formula & space group & case & theory & remark & result \\
\hline
monoclinic Ba2ZnCd3O6 & C2 & - & WC & doubtful & directionally averaged hole effective mass (harmonic mean) 1.033 m_e \\
Cs2TeBr3Cl3 & Cm & - & r2SCAN+rVV10 & - & directionally averaged hole effective mass (harmonic mean) 1.407 m_e \\
orthorhombic LiSb3O4F2 & Amm2 & - & r2SCAN+D4 & doubtful & directionally averaged hole effective mass (harmonic mean) 2.195 m_e \\
rhombohedral Ga5P4Sb & R3m & - & r2SCAN+rVV10 & doubtful: the gap is so narrow that the bands may be inverted & directionally averaged hole effective mass (harmonic mean) 0.206 m_e \\
trigonal BaIrAsO6 & P312 & - & HISS & - & directionally averaged hole effective mass (harmonic mean) 2.184 m_e; maximum local spin moment 1.078 Bohr magnetons \\
trigonal YScAlN3 & P3m1 & under uniaxial strain of +2% in the [0001] direction, other dimensions fixed & PBEsol & - & directionally averaged hole effective mass (harmonic mean) 0.425 m_e; strain energy 5.774 meV per atom; σ (uniaxial, tension positive) 8.390 GPa \\
triclinic Al2TeSeAt2 & P-1 & - & LDA & doubtful & directionally averaged hole effective mass (harmonic mean) 0.463 m_e \\
rhombohedral Sc2Se3 (scandium sesquiselenide) & R-3c & - & AM05 & - & directionally averaged hole effective mass (harmonic mean) 0.296 m_e \\
Au2ZnSnS3Se & P1 & - & PBEsol & doubtful & directionally averaged hole effective mass (harmonic mean) 0.942 m_e \\
rhombohedral Sc2In2AlN5 & R3m & - & PBEsol & - & directionally averaged hole effective mass (harmonic mean) 0.553 m_e; G_VRH 117.3 GPa; Young's modulus (Voigt–Reuss–Hill average) 295.7 GPa; elastic modulus C11 389.9 GPa; elastic modulus C12 130.3 GPa \\
monoclinic K2Y2SeS3 & Cm & - & PBEsol & doubtful: it relaxed to a cell whose proportions differ from the given one's by over 8% & directionally averaged hole effective mass (harmonic mean) 0.520 m_e; G_VRH 24.84 GPa; Young's modulus (Voigt–Reuss–Hill average) 62.51 GPa; max. Γ phonon freq. (computed cell) 264.6 cm-1; E_mix (ref. KYS2 and KYSe2, both P-3m1) 4.204 meV per atom; isotropic Poisson ratio (VRH) 0.258 \\
rhombohedral Ba3La3YO9 & R3 & - & PBEsol & - & directionally averaged hole effective mass (harmonic mean) 1.532 m_e; G_VRH 33.37 GPa; Young's modulus (Voigt–Reuss–Hill average) 89.99 GPa; elastic modulus C11 150.3 GPa; elastic modulus C12 83.79 GPa; elastic modulus C13 62.33 GPa \\
monoclinic Au2Ga2SeS3 & Cm & - & PBEsol & - & directionally averaged hole effective mass (harmonic mean) 0.548 m_e; G_VRH 10.47 GPa; Young's modulus (Voigt–Reuss–Hill average) 28.37 GPa; max. Γ phonon freq. (computed cell) 366.9 cm-1; E_mix (ref. AuGaSe2 and AuGaS2, both I-42m) 1.117 meV per atom; isotropic Poisson ratio (VRH) 0.355 \\
monoclinic BaSr3Te2Br4 & Pm & - & rVV10 & - & directionally averaged hole effective mass (harmonic mean) 0.708 m_e; G_VRH 9.75 GPa; Young's modulus (Voigt–Reuss–Hill average) 25.21 GPa; max. Γ phonon freq. (computed cell) 150.8 cm-1; E_mix (ref. Sr2TeBr2 and Ba2TeBr2, both R-3m) 3.450 meV per atom; isotropic Poisson ratio (VRH) 0.292 \\
orthorhombic BaAlInSe2Te2 & Ama2 & - & r²SCAN & - & directionally averaged hole effective mass (harmonic mean) 0.742 m_e; max. Γ phonon freq. (computed cell) 348.6 cm-1; E_mix (ref. BaAl2Se2Te2 and BaIn2Se2Te2, both Cccm) 5.019 meV per atom \\
monoclinic MgCd2BeTe4 & Pm & - & PBEsol & - & directionally averaged hole effective mass (harmonic mean) 0.296 m_e; G_VRH 16.09 GPa; Young's modulus (Voigt–Reuss–Hill average) 42.87 GPa; isotropic Poisson ratio (VRH) 0.332; longitudinal acoustic velocity (polycrystalline average) 3.503 km s⁻¹ \\
BaAlSiN3 & P21 & - & vdW-DF-cx & - & directionally averaged hole effective mass (harmonic mean) 0.948 m_e \\
monoclinic Ba2PbGeO6 & P2_1 & - & PBEsol & doubtful & directionally averaged hole effective mass (harmonic mean) 3.949 m_e \\
Ba2Ca2SiGeS8 & Pm & - & r²SCAN & - & directionally averaged hole effective mass (harmonic mean) 0.875 m_e; max. Γ phonon freq. (computed cell) 552.5 cm-1 \\
Sr4Au2AsP & P2/m & - & r²SCAN & doubtful & directionally averaged hole effective mass (harmonic mean) 0.719 m_e \\
trigonal Cs3YNb2O8 & P-3m1 & - & mTASK & doubtful & directionally averaged hole effective mass (harmonic mean) 3.958 m_e \\
monoclinic SnGe2Se6 & C2/c & - & PBEsol & - & directionally averaged hole effective mass (harmonic mean) 0.369 m_e; G_VRH 10.98 GPa; Young's modulus (Voigt–Reuss–Hill average) 27.53 GPa; isotropic Poisson ratio (VRH) 0.253; longitudinal acoustic velocity (polycrystalline average) 2.598 km s⁻¹ \\
trigonal NaKZnS2 & P3m1 & - & HSE06 & doubtful & directionally averaged hole effective mass (harmonic mean) 1.907 m_e \\
triclinic ZnInGaTeS3 & P1 & - & r²SCAN & - & directionally averaged hole effective mass (harmonic mean) 0.378 m_e; max. Γ phonon freq. (computed cell) 330.0 cm-1; E_mix (ref. ZnInGaTe4 and ZnInGaS4, both I-4) 25.03 meV per atom \\